Relaxed structures from a DFT study of interstitial H near the interface of SiO2 on relaxed Si0.25Ge0.75(001)

They can include metastable forms and reference structures, such as a clean host or a free molecule. Learned potentials proposed many of the starting structures, and made any amorphous part.

A periodic cell (Ge70H5O72Si66, charge +1), relaxed in r2SCAN:
213
Lattice="11.2212 0 0 0 11.2212 0 0.0683 0.5976 30.4881" pbc="T T T"
O 10.593 5.546 0.112
O 11.138 0.302 0.347
O 3.577 11.111 0.444
Ge 6.677 1.164 0.497
Ge 1.681 7.418 0.484
O 5.378 9.288 0.459
Si 4.801 4.814 0.704
Si 6.687 6.37 0.719
Si 0.972 1.472 0.797
Si 10.081 10.36 0.815
Si 9.645 4.479 0.89
Si 5.889 8.359 1.713
Si 2.761 0.369 1.815
Ge 5.67 2.927 1.919
Ge 2.913 5.806 1.865
Ge 8.345 0.176 2.025
Ge 0.1 8.635 1.952
Ge 11.059 3.021 2.101
Ge 8.315 5.737 2.316
Ge 4.175 1.596 3.322
Ge 1.461 4.396 3.324
Ge 4.304 7.253 3.281
Ge 7.051 9.81 3.319
Ge 1.58 10.017 3.308
Ge 9.864 7.262 3.413
Ge 9.714 1.584 3.51
Ge 7.013 4.182 3.58
Ge 0.038 0.125 4.742
Si 2.916 8.613 4.736
Ge 5.588 11.296 4.681
Si 2.831 2.998 4.75
Ge 5.572 5.735 4.786
Ge 0.032 5.774 4.768
Si 8.481 8.602 4.819
Si 8.44 2.93 4.979
Ge 1.438 1.586 6.127
Ge 1.475 7.213 6.114
Ge 7.065 7.158 6.138
Si 4.23 9.964 6.149
Ge 6.998 1.477 6.18
Si 4.178 4.354 6.169
Si 9.861 4.372 6.194
Si 9.858 9.97 6.167
Ge 2.846 0.147 7.539
Ge 5.591 2.948 7.545
Ge 5.634 8.584 7.531
Ge 0.029 2.975 7.56
Ge 2.821 5.764 7.555
Ge 8.462 5.754 7.574
Ge 0.032 8.584 7.553
Ge 8.462 11.335 7.573
Ge 4.205 1.568 9.005
Ge 9.84 1.567 8.983
Ge 7.05 4.32 8.978
Ge 1.437 4.351 8.995
Ge 4.223 7.188 8.968
Ge 9.836 7.187 8.999
Ge 7.051 9.943 8.991
Ge 1.455 9.963 8.994
Si 2.84 2.986 10.389
Si 8.469 2.957 10.378
Ge 5.607 5.74 10.365
Ge 11.22 5.731 10.4
Si 2.86 8.576 10.387
Si 8.434 8.58 10.383
Ge 5.635 11.364 10.399
Ge 11.243 11.367 10.403
Si 9.804 9.956 11.729
Ge 1.462 1.599 11.787
Ge 7.08 1.585 11.786
Si 9.823 4.318 11.77
Si 4.203 4.36 11.755
Ge 1.457 7.149 11.759
Ge 7.028 7.171 11.752
Si 4.237 9.952 11.758
Ge 5.637 3.04 13.143
Ge 8.424 5.72 13.125
Ge 11.184 8.548 13.075
Ge 2.9 11.376 13.149
Ge 11.242 2.997 13.207
Ge 2.832 5.706 13.211
Ge 5.592 8.555 13.182
Ge 8.484 11.35 13.183
Ge 1.384 9.951 14.422
Ge 9.841 7.083 14.528
Ge 4.333 1.597 14.575
Ge 9.848 1.587 14.625
Ge 6.991 4.451 14.644
Ge 4.152 7.182 14.646
Ge 7.078 9.902 14.583
Ge 1.449 4.324 14.723
Si 8.385 2.991 15.939
Si 8.547 8.524 15.935
Si 2.663 8.587 15.919
Si 2.883 2.864 16.049
Ge 0.082 11.346 15.964
Ge 5.748 11.352 15.995
Ge 0.036 5.839 16.109
Ge 5.585 5.891 16.157
Ge 3.758 10.366 17.03
Si 2.038 0.857 17.138
Si 10.322 9.518 17.14
Si 7.213 1.534 17.328
Si 0.841 7.837 17.266
Si 4.271 4.278 17.395
Ge 9.818 4.268 17.388
Si 7.012 7.48 17.401
H 10.767 3.267 18.066
O 8.435 0.906 18.27
O 6.435 8.658 18.416
Si 5.553 2.64 18.537
O 3.321 5.073 18.519
H 3.943 10.007 18.5
O 9.861 9.922 18.679
O 1.862 0.796 18.8
O 7.626 6.505 18.769
O 1.031 7.687 18.914
O 4.378 1.571 18.961
Si 8.918 5.45 19.268
Si 9.013 11.107 19.385
H 7.322 6.937 19.631
Si 2.952 1.559 19.729
O 0.913 5.192 19.661
Si 2.408 4.606 19.776
O 9.97 6.557 19.806
O 2.32 3.025 19.871
O 6.228 3.141 19.926
Si 6.587 9.273 19.919
Si 0.363 6.68 19.986
O 7.684 10.435 20.061
O 9.974 0.644 20.462
O 8.162 4.782 20.536
O 5.159 9.759 20.496
O 7.071 7.999 20.878
Si 6.699 4.222 21.005
O 5.604 5.42 21.015
O 3.24 0.962 21.184
O 3.003 5.12 21.176
O 3.995 7.512 21.228
O 0.698 7.145 21.483
Si 4.243 5.982 21.698
Si 4.393 8.999 21.727
Si 10.582 11.5 21.937
O 10.142 9.963 22.139
O 3.097 9.809 22.216
O 0.971 11.53 22.172
O 6.838 3.479 22.406
Si 2.569 11.349 22.385
Si 6.94 7.983 22.539
O 5.557 8.783 22.866
O 9.889 1.244 23.023
O 6.935 6.476 23.095
Si 0.525 6.89 23.07
O 8.183 8.697 23.205
O 4.262 5.857 23.306
O 11.041 5.47 23.369
Si 9.697 9.149 23.449
O 10.761 7.987 23.705
O 3.117 0.634 23.815
O 1.954 6.988 23.795
Si 6.566 3.057 23.94
O 5.184 2.252 24.08
O 7.716 2.017 24.375
Si 9.328 1.952 24.365
O 9.861 3.454 24.372
Si 3.233 6.3 24.488
Si 10.152 4.996 24.639
Si 7.193 5.945 24.625
O 9.637 10.055 24.748
O 6.574 4.451 24.785
O 8.791 5.858 24.796
Si 4.086 1.379 24.886
O 2.826 4.993 25.324
O 3.942 7.39 25.435
O 6.542 7.036 25.64
O 9.807 1.193 25.709
O 3.172 2.42 25.701
O 4.782 11.582 25.948
O 10.99 5.168 25.999
Si 10.214 10.875 25.983
O 0.609 10.749 26.086
Si 3.223 3.864 26.404
Si 5.211 7.6 26.42
O 5.23 9.161 26.861
O 4.666 4.169 27.057
Si 4.513 10.583 27.214
O 9.574 10.251 27.331
O 2.904 10.438 27.345
Si 1.416 11.02 27.475
O 2.185 3.849 27.614
Si 10.742 5.087 27.589
O 5.055 6.694 27.749
O 1.308 1.376 27.774
O 9.236 5.592 27.932
O 10.94 3.56 28.135
Si 5.26 5.146 28.196
O 6.82 4.735 28.319
O 0.594 6.096 28.275
Si 1.172 2.861 28.372
O 0.633 10.222 28.649
Si 10.296 9.737 28.686
O 5.035 11.159 28.653
O 10.342 8.142 28.885
Si 8.082 5.423 29.051
Si 0.19 7.074 29.508
O 4.531 4.97 29.63
H 7.435 2.311 29.743
O 7.534 6.818 29.721
O 1.563 2.82 29.932
O 9.489 10.39 29.918
O 8.684 4.468 30.235
Si 5.102 11.331 30.289
H 2.751 9.041 30.445

A periodic cell (Ge70H5O72Si66, charge +1), relaxed in r2SCAN:
213
Lattice="11.2212 0 0 0 11.2212 0 0.0683 0.5976 30.4881" pbc="T T T"
O 10.591 5.555 0.083
O 11.159 0.319 0.352
O 3.582 11.119 0.445
Ge 6.684 1.167 0.494
Ge 1.683 7.423 0.477
O 5.382 9.293 0.46
Si 4.811 4.815 0.708
Si 6.696 6.378 0.722
Si 0.988 1.489 0.818
Si 10.103 10.377 0.827
Si 9.654 4.492 0.883
Si 5.897 8.367 1.716
Si 2.776 0.375 1.824
Ge 5.685 2.931 1.923
Ge 2.92 5.813 1.863
Ge 8.357 0.187 2.028
Ge 0.115 8.644 1.958
Ge 11.064 3.037 2.11
Ge 8.329 5.747 2.317
Ge 4.191 1.601 3.329
Ge 1.472 4.406 3.328
Ge 4.312 7.259 3.281
Ge 7.064 9.818 3.32
Ge 1.597 10.023 3.316
Ge 9.878 7.269 3.417
Ge 9.723 1.595 3.517
Ge 7.03 4.189 3.582
Ge 0.051 0.134 4.745
Si 2.931 8.619 4.744
Ge 5.603 11.302 4.687
Si 2.844 3.004 4.752
Ge 5.584 5.741 4.785
Ge 0.046 5.782 4.775
Si 8.493 8.609 4.822
Si 8.451 2.939 4.989
Ge 1.452 1.593 6.132
Ge 1.489 7.22 6.121
Ge 7.078 7.163 6.14
Ge 7.011 1.483 6.188
Si 4.191 4.36 6.17
Si 9.877 4.379 6.203
Si 4.247 9.969 6.156
Si 9.871 9.976 6.169
Ge 2.862 0.153 7.544
Ge 5.601 2.955 7.549
Ge 5.651 8.588 7.539
Ge 0.046 2.98 7.57
Ge 2.836 5.769 7.56
Ge 8.474 5.761 7.579
Ge 0.044 8.591 7.557
Ge 8.478 11.34 7.578
Ge 4.22 1.575 9.011
Ge 9.857 1.569 8.991
Ge 7.062 4.324 8.981
Ge 1.454 4.359 9.005
Ge 4.239 7.19 8.973
Ge 9.847 7.195 9.005
Ge 7.071 9.946 8.999
Ge 1.469 9.967 8.998
Si 2.859 2.993 10.399
Si 8.48 2.958 10.379
Ge 5.626 5.747 10.373
Ge 11.227 5.737 10.405
Si 2.872 8.577 10.388
Si 8.455 8.588 10.399
Ge 0.037 11.367 10.412
Ge 5.656 11.371 10.402
Si 4.254 9.956 11.749
Ge 1.472 1.608 11.792
Ge 7.107 1.581 11.796
Si 9.823 4.322 11.77
Si 4.229 4.363 11.766
Ge 1.463 7.154 11.76
Ge 7.048 7.174 11.764
Si 9.828 9.957 11.753
Ge 8.441 5.722 13.146
Ge 11.203 8.543 13.104
Ge 2.916 11.378 13.137
Ge 5.678 3.046 13.152
Ge 11.234 2.997 13.206
Ge 2.835 5.706 13.202
Ge 5.608 8.568 13.178
Ge 8.51 11.354 13.211
Ge 1.411 9.971 14.431
Ge 4.356 1.597 14.555
Ge 9.86 7.074 14.562
Ge 4.15 7.194 14.615
Ge 7.114 9.883 14.592
Ge 9.867 1.6 14.669
Ge 1.428 4.334 14.707
Ge 7.016 4.45 14.68
Si 2.692 8.601 15.912
Si 2.846 2.833 15.994
Si 8.446 3.036 16.018
Si 8.527 8.479 15.964
Ge 0.119 11.349 15.999
Ge 5.775 11.352 15.976
Ge 5.563 5.912 16.117
Ge 0.051 5.822 16.159
Ge 3.82 10.351 17.039
Si 10.326 9.5 17.119
Si 2.108 0.842 17.168
Si 7.233 1.517 17.324
Si 4.178 4.294 17.278
Si 0.876 7.856 17.264
Ge 9.934 4.22 17.537
Si 7.063 7.325 17.457
H 10.938 3.173 18.042
O 8.426 0.913 18.304
Si 5.52 2.708 18.382
O 3.291 5.018 18.5
O 7.657 6.143 18.464
O 6.521 8.497 18.486
H 4.045 10.011 18.508
O 9.9 9.93 18.658
O 2.068 0.807 18.836
H 6.692 4.552 18.869
O 1.098 7.778 18.919
Si 8.957 5.564 19.288
O 4.509 1.894 19.353
Si 9.022 11.076 19.381
O 6.442 3.804 19.47
O 0.887 5.303 19.665
O 9.97 6.758 19.701
Si 2.348 4.639 19.767
Si 2.967 1.684 19.851
O 2.151 3.064 19.888
Si 0.354 6.805 19.974
Si 6.676 9.152 19.963
O 7.707 10.387 20.033
O 9.983 0.612 20.461
O 5.232 9.682 20.499
O 8.26 5.006 20.689
Si 6.768 4.499 21.038
O 7.193 8.013 21.01
O 5.57 5.556 21.054
O 3.001 5.109 21.159
O 3.879 7.548 21.239
O 3.163 1.091 21.318
O 0.64 7.215 21.5
Si 4.17 6.039 21.718
Si 4.412 8.996 21.727
Si 10.555 11.443 21.94
O 6.667 3.39 22.171
O 3.154 9.861 22.206
O 9.976 9.953 22.163
O 0.938 11.373 22.179
Si 2.535 11.343 22.436
Si 6.945 7.968 22.613
O 5.519 8.71 22.904
O 9.964 1.257 23.017
O 6.951 6.425 23.099
Si 0.466 6.934 23.083
O 4.209 5.894 23.322
O 10.964 5.519 23.371
O 8.11 8.667 23.436
Si 9.626 9.165 23.521
O 10.729 8.033 23.75
Si 6.51 2.988 23.765
O 1.898 7 23.805
O 3.024 0.602 23.898
O 5.143 2.174 23.973
O 7.694 1.972 24.146
Si 9.302 1.963 24.305
O 9.787 3.479 24.32
Si 3.174 6.319 24.508
O 6.559 4.364 24.628
Si 10.108 5.003 24.648
Si 7.151 5.882 24.625
O 9.643 10.127 24.775
Si 4.068 1.364 24.881
O 8.739 5.833 24.885
O 2.78 4.995 25.322
O 3.866 7.396 25.482
O 6.443 6.932 25.638
O 9.716 1.26 25.703
O 3.219 2.449 25.706
O 4.798 11.593 25.944
O 10.979 5.129 25.992
Si 10.189 10.962 26.007
O 0.585 10.868 26.099
Si 3.236 3.893 26.405
Si 5.163 7.59 26.434
O 5.227 9.161 26.834
O 4.686 4.242 27.022
Si 4.513 10.583 27.201
O 2.899 10.446 27.309
O 9.57 10.32 27.356
Si 1.426 11.059 27.48
O 2.23 3.87 27.642
Si 10.752 5.088 27.588
O 1.372 1.404 27.825
O 5.031 6.735 27.8
O 9.248 5.591 27.938
O 10.977 3.574 28.157
Si 5.261 5.178 28.206
O 0.599 6.12 28.247
O 6.823 4.769 28.311
Si 1.214 2.891 28.408
O 0.644 10.243 28.641
O 5.025 11.149 28.648
Si 10.306 9.766 28.689
O 10.35 8.167 28.862
Si 8.09 5.437 29.054
Si 0.192 7.092 29.488
O 4.541 4.957 29.636
H 7.441 2.316 29.739
O 7.549 6.834 29.726
O 9.508 10.4 29.936
O 1.591 2.862 29.97
O 8.682 4.477 30.238
Si 5.103 11.332 30.285
H 2.756 9.045 30.439

A periodic cell (Ge70H5O72Si66, charge +1), relaxed in r2SCAN:
213
Lattice="11.2212 0 0 0 11.2212 0 0.0683 0.5976 30.4881" pbc="T T T"
O 10.598 5.545 0.107
O 11.139 0.307 0.352
O 3.581 11.121 0.436
Ge 6.682 1.169 0.494
Ge 1.684 7.423 0.484
O 5.378 9.294 0.461
Si 4.806 4.819 0.704
Si 6.69 6.379 0.719
Si 0.973 1.479 0.797
Si 10.087 10.365 0.833
Si 9.646 4.485 0.888
Si 5.892 8.367 1.716
Si 2.767 0.379 1.811
Ge 5.678 2.934 1.919
Ge 2.918 5.813 1.867
Ge 8.348 0.187 2.03
Ge 0.11 8.641 1.962
Ge 11.062 3.03 2.102
Ge 8.321 5.748 2.315
Ge 4.18 1.606 3.322
Ge 1.464 4.407 3.324
Ge 4.307 7.263 3.282
Ge 7.053 9.821 3.321
Ge 1.591 10.029 3.311
Ge 9.868 7.27 3.417
Ge 9.718 1.596 3.514
Ge 7.02 4.193 3.581
Ge 0.045 0.138 4.742
Si 2.924 8.626 4.74
Ge 5.593 11.309 4.684
Si 2.837 3.01 4.75
Ge 5.578 5.747 4.786
Ge 0.038 5.785 4.771
Si 8.486 8.615 4.82
Si 8.446 2.945 4.983
Ge 1.444 1.601 6.127
Ge 1.48 7.228 6.117
Ge 7.07 7.172 6.138
Ge 7.004 1.492 6.183
Si 4.183 4.368 6.169
Si 9.868 4.386 6.199
Si 4.238 9.978 6.154
Si 9.864 9.985 6.167
Ge 2.853 0.165 7.54
Ge 5.598 2.966 7.547
Ge 5.643 8.6 7.535
Ge 0.038 2.99 7.565
Ge 2.828 5.78 7.558
Ge 8.467 5.772 7.574
Ge 0.037 8.601 7.554
Ge 8.472 11.351 7.576
Ge 4.21 1.589 9.006
Ge 9.849 1.584 8.989
Ge 7.057 4.34 8.979
Ge 1.444 4.371 9.001
Ge 4.23 7.205 8.971
Ge 9.836 7.208 8.999
Ge 1.459 9.983 8.994
Ge 7.061 9.96 8.994
Si 2.851 3.008 10.395
Si 8.479 2.981 10.379
Ge 5.616 5.76 10.37
Ge 11.218 5.753 10.397
Si 2.864 8.597 10.385
Si 8.442 8.599 10.393
Ge 0.032 11.385 10.411
Ge 5.646 11.388 10.394
Ge 1.454 7.17 11.748
Si 4.245 9.979 11.748
Si 9.814 9.975 11.739
Ge 1.47 1.626 11.795
Ge 7.09 1.61 11.782
Si 9.825 4.344 11.777
Si 4.216 4.381 11.767
Ge 7.033 7.188 11.763
Ge 8.425 5.737 13.147
Ge 11.19 8.558 13.083
Ge 2.917 11.402 13.147
Ge 0.031 3.031 13.215
Ge 5.665 3.067 13.155
Ge 2.827 5.733 13.199
Ge 5.589 8.584 13.175
Ge 8.49 11.382 13.182
Ge 1.402 9.977 14.407
Ge 9.845 7.101 14.546
Ge 4.355 1.626 14.581
Ge 9.85 1.626 14.627
Ge 4.129 7.216 14.625
Ge 7.097 9.918 14.563
Ge 1.453 4.368 14.735
Ge 6.993 4.471 14.688
Si 8.518 8.535 15.922
Si 2.656 8.617 15.922
Ge 0.107 11.383 15.932
Si 8.44 3.04 15.996
Ge 5.753 11.34 15.989
Si 2.897 2.893 16.056
Ge 11.248 5.851 16.147
Ge 5.56 5.963 16.134
Ge 3.769 10.381 17.046
Si 2.057 0.883 17.134
Si 10.298 9.572 17.081
Si 7.18 1.564 17.305
Si 0.821 7.885 17.27
Si 4.209 4.403 17.394
Si 7.057 7.413 17.422
Ge 9.901 4.246 17.506
H 10.902 3.203 18.026
Si 5.484 2.723 18.428
O 7.681 6.279 18.414
O 6.504 8.587 18.449
O 8.239 1.106 18.544
O 3.217 5.116 18.526
H 3.982 10.047 18.519
O 9.819 10.095 18.575
O 1.894 0.828 18.798
O 1.024 7.763 18.922
O 4.384 1.747 19.123
Si 8.882 5.576 19.229
Si 8.963 11.151 19.43
O 0.812 5.271 19.669
O 9.911 6.724 19.746
Si 2.895 1.636 19.775
H 7.294 2.494 19.806
Si 2.292 4.656 19.78
O 2.192 3.072 19.888
O 6.533 3.111 19.852
Si 0.293 6.78 19.979
Si 6.659 9.153 19.959
O 7.717 10.362 20.101
O 9.955 0.639 20.515
O 5.221 9.692 20.504
O 8.184 4.926 20.58
O 5.475 5.239 20.953
O 7.134 7.963 20.976
Si 6.78 4.33 21.07
O 3.154 1.01 21.222
O 2.894 5.159 21.182
O 4.037 7.476 21.237
O 0.625 7.218 21.488
Si 4.189 5.939 21.694
Si 4.439 8.967 21.735
Si 10.555 11.447 21.98
O 3.138 9.797 22.185
O 10.008 9.944 22.183
O 0.943 11.391 22.203
O 6.876 3.438 22.379
Si 2.552 11.304 22.394
Si 6.941 7.934 22.59
O 5.556 8.743 22.918
O 9.934 1.241 23.063
O 6.879 6.389 23.08
Si 0.501 6.923 23.072
O 4.24 5.791 23.297
O 10.995 5.509 23.359
O 8.171 8.562 23.375
Si 9.656 9.127 23.523
O 3.099 0.591 23.827
O 1.954 6.965 23.754
O 10.798 8.035 23.774
Si 6.574 3.007 23.927
O 5.195 2.188 24.025
O 7.732 1.983 24.362
Si 9.348 1.952 24.388
O 9.855 3.462 24.372
Si 3.216 6.276 24.473
Si 10.135 5.009 24.638
Si 7.159 5.898 24.623
O 6.557 4.394 24.772
O 8.756 5.838 24.805
O 9.595 10.087 24.785
Si 4.088 1.351 24.868
O 2.802 4.984 25.326
O 3.923 7.374 25.412
O 6.505 6.988 25.631
O 9.818 1.217 25.747
O 3.2 2.422 25.672
O 4.787 11.573 25.944
O 10.981 5.188 25.991
Si 10.204 10.89 26.014
O 0.597 10.739 26.098
Si 3.228 3.856 26.396
Si 5.185 7.584 26.407
O 5.217 9.146 26.841
O 4.669 4.173 27.049
Si 4.512 10.572 27.209
O 2.902 10.434 27.34
O 9.568 10.272 27.365
Si 1.414 11.014 27.481
O 2.194 3.83 27.607
Si 10.742 5.095 27.583
O 5.025 6.695 27.747
O 1.307 1.372 27.77
O 9.238 5.598 27.931
O 10.943 3.564 28.117
Si 5.253 5.15 28.195
O 6.818 4.754 28.31
O 0.6 6.096 28.271
Si 1.17 2.857 28.367
O 5.038 11.146 28.646
Si 10.3 9.739 28.707
O 0.637 10.224 28.663
O 10.348 8.142 28.882
Si 8.081 5.434 29.049
Si 0.197 7.074 29.507
O 4.533 4.968 29.631
H 7.44 2.317 29.739
O 7.535 6.83 29.718
O 1.554 2.824 29.927
O 9.493 10.379 29.944
O 8.681 4.478 30.233
Si 5.105 11.333 30.284
H 2.754 9.045 30.442

A periodic cell (Ge70H5O72Si66, charge +1), relaxed in r2SCAN:
213
Lattice="11.2212 0 0 0 11.2212 0 0.0683 0.5976 30.4881" pbc="T T T"
O 10.599 5.555 0.135
O 11.135 0.334 0.351
O 3.58 11.141 0.43
Ge 6.676 1.19 0.506
Ge 1.68 7.435 0.492
O 5.37 9.311 0.479
Si 4.796 4.83 0.714
Si 6.681 6.39 0.722
Si 0.968 1.502 0.813
Si 10.081 10.387 0.816
Si 9.636 4.495 0.903
Si 5.883 8.377 1.726
Si 2.764 0.391 1.807
Ge 5.667 2.95 1.931
Ge 2.908 5.825 1.875
Ge 8.342 0.198 2.029
Ge 0.096 8.659 1.955
Ge 11.046 3.04 2.122
Ge 8.307 5.761 2.323
Ge 4.165 1.621 3.326
Ge 1.448 4.423 3.332
Ge 4.292 7.279 3.287
Ge 7.042 9.837 3.324
Ge 1.574 10.045 3.308
Ge 9.853 7.291 3.416
Ge 9.698 1.606 3.522
Ge 7.002 4.212 3.591
Ge 5.577 0.103 4.685
Ge 0.027 0.151 4.745
Si 2.904 8.642 4.74
Si 2.817 3.024 4.755
Ge 0.019 5.803 4.773
Ge 5.557 5.767 4.792
Si 8.47 8.631 4.824
Si 8.425 2.957 4.989
Ge 1.42 1.617 6.131
Ge 1.458 7.246 6.118
Ge 7.049 7.191 6.142
Ge 6.979 1.509 6.188
Si 4.157 4.39 6.171
Si 9.846 4.402 6.199
Si 4.215 9.995 6.153
Si 9.843 10.002 6.172
Ge 2.828 0.18 7.54
Ge 5.571 2.99 7.542
Ge 5.616 8.617 7.536
Ge 11.231 3.005 7.568
Ge 2.796 5.797 7.563
Ge 8.443 5.787 7.573
Ge 11.235 8.616 7.555
Ge 8.445 11.368 7.579
Ge 4.175 1.621 8.994
Ge 9.817 1.603 8.994
Ge 1.405 4.39 9.006
Ge 7.03 4.359 8.978
Ge 4.2 7.225 8.971
Ge 9.812 7.223 8.996
Ge 1.431 9.999 8.995
Ge 7.028 9.981 8.997
Ge 5.611 0.21 10.378
Si 2.811 3.023 10.396
Si 8.442 2.999 10.385
Ge 5.585 5.777 10.366
Ge 11.177 5.765 10.408
Si 2.835 8.617 10.387
Si 8.415 8.613 10.383
Ge 11.22 11.399 10.411
Ge 1.423 7.182 11.748
Si 4.207 10.037 11.724
Si 9.778 9.988 11.735
Ge 1.426 1.642 11.799
Ge 7.05 1.633 11.791
Si 4.184 4.393 11.757
Si 9.771 4.363 11.794
Ge 7.007 7.207 11.751
Ge 11.152 8.569 13.076
Ge 5.587 8.664 13.111
Ge 11.195 3.031 13.221
Ge 5.613 3.085 13.168
Ge 2.809 5.743 13.191
Ge 8.357 5.749 13.173
Ge 2.868 11.423 13.16
Ge 8.453 11.395 13.177
Ge 1.343 9.99 14.416
Ge 9.806 7.114 14.539
Ge 4.11 7.324 14.513
Ge 4.318 1.636 14.603
Ge 9.787 1.621 14.645
Ge 7.071 9.946 14.581
Ge 1.414 4.372 14.712
Ge 6.905 4.487 14.735
Si 2.627 8.619 15.891
Si 8.533 8.576 15.932
Si 2.769 2.817 16.049
Si 8.362 3.043 16.01
Ge 5.714 11.358 16.02
Ge 11.246 11.355 15.96
Ge 11.207 5.834 16.11
Ge 5.601 6.251 16.057
Si 1.965 0.83 17.133
Si 10.317 9.516 17.131
Ge 3.721 10.367 17.051
O 4.252 5.734 17.232
Si 0.826 7.829 17.24
Si 7.248 1.474 17.354
Ge 9.881 4.214 17.451
Si 7.13 7.497 17.475
Si 3.627 4.322 17.649
H 10.89 3.154 17.92
H 5.124 3.688 18.016
O 8.479 0.861 18.273
O 7.741 6.318 18.415
O 6.546 8.631 18.518
H 3.93 10.021 18.526
O 9.89 9.891 18.687
O 1.774 0.804 18.794
Si 5.654 2.398 18.788
O 1.048 7.66 18.88
O 4.226 1.68 18.98
Si 8.888 5.485 19.199
Si 9.052 11.069 19.413
O 0.94 5.146 19.51
Si 2.377 4.436 19.694
Si 2.82 1.507 19.802
O 9.988 6.535 19.781
Si 0.379 6.621 19.928
Si 6.685 9.206 20.031
O 7.727 10.441 20.11
O 2.143 2.919 20.16
O 6.225 2.962 20.16
O 8.177 4.715 20.445
O 10.03 0.618 20.469
O 5.236 9.727 20.57
O 3.097 5.166 20.917
O 5.665 5.356 21.004
Si 6.779 4.195 21.066
O 7.183 8.034 21.051
O 3.218 0.786 21.16
O 4.097 7.491 21.283
O 0.765 7.016 21.435
Si 4.298 5.935 21.639
Si 4.464 8.976 21.802
Si 10.573 11.449 21.964
O 10.042 9.935 22.135
O 0.963 11.412 22.239
O 3.126 9.725 22.294
Si 2.569 11.25 22.429
O 6.973 3.545 22.507
Si 6.967 7.984 22.666
O 9.894 1.221 23.034
Si 0.573 6.833 23.029
O 5.585 8.799 22.983
O 4.206 5.678 23.228
O 6.873 6.462 23.192
O 11.083 5.427 23.376
O 8.203 8.625 23.434
Si 9.724 9.104 23.476
O 10.82 7.956 23.624
O 3.151 0.624 23.81
O 1.994 6.947 23.77
Si 6.613 3.058 24.008
O 5.222 2.247 24.093
Si 9.359 1.931 24.387
O 7.747 1.997 24.441
O 9.9 3.428 24.388
Si 3.271 6.232 24.441
Si 10.187 4.972 24.645
Si 7.22 5.923 24.695
O 8.825 5.831 24.788
O 9.801 10.035 24.752
Si 4.116 1.366 24.889
O 6.597 4.431 24.888
O 2.85 4.975 25.342
O 4.05 7.327 25.331
O 9.862 1.178 25.724
O 3.189 2.397 25.706
O 6.62 7.006 25.751
O 11.007 5.161 26.014
Si 10.294 10.87 26.002
O 4.798 11.561 25.953
O 0.684 10.767 26.137
Si 3.233 3.839 26.416
Si 5.231 7.569 26.417
O 5.22 9.131 26.86
O 4.669 4.121 27.093
Si 4.544 10.569 27.229
O 9.622 10.244 27.334
O 2.941 10.439 27.419
Si 1.456 11.025 27.543
O 2.179 3.844 27.612
Si 10.743 5.088 27.601
O 4.985 6.67 27.74
O 1.335 1.375 27.854
O 9.236 5.598 27.938
O 10.938 3.561 28.153
Si 5.242 5.136 28.208
O 6.811 4.761 28.33
O 0.593 6.096 28.293
Si 1.175 2.876 28.402
Si 10.314 9.74 28.705
O 0.655 10.213 28.695
O 5.091 11.155 28.656
O 10.341 8.146 28.91
Si 8.077 5.445 29.055
Si 0.193 7.077 29.525
O 4.524 4.968 29.648
O 7.531 6.844 29.725
H 7.432 2.342 29.753
O 9.493 10.41 29.92
O 1.559 2.879 29.965
O 8.675 4.493 30.244
Si 5.112 11.349 30.292
H 2.755 9.054 30.455
